HSE06 run on LaAgTi2O6 (R32) finished: E_f = -2.83 eV/atom
r²SCAN+rVV10 run on GdHBr (R-3m) finished: E_f = -1.33 eV/atom
PBE run on IrBe2 (Pnma) finished: E_f = -0.56 eV/atom
r2SCAN run on Os13Be5Ga2 (P-6m2), non-spin-polarized finished: E_f = 0.07 eV/atom